[BLYP] ordered Si0.75Sn0.25 in C2/m: mean atomic volume = 25.2 A^3/atom